{"formula": "Ba7 Ca2 Mn5 O20", "sg": "R-3m", "xc": "DFT-r2SCAN", "bulk modulus [GPa]": 96}
{"formula": "Cs2 Cu5 Li1 Se6", "sg": "P42/nnm", "xc": "DFT-PBEsol", "bulk modulus [GPa]": 52}
{"formula": "Ba3PdO4", "sg": "Immm", "xc": "r²SCAN+rVV10", "bulk modulus [GPa]": 90}
{"formula": "Bi2 Pb12 Se15", "sg": "I4/m", "xc": "r²SCAN+rVV10", "bulk modulus [GPa]": 48}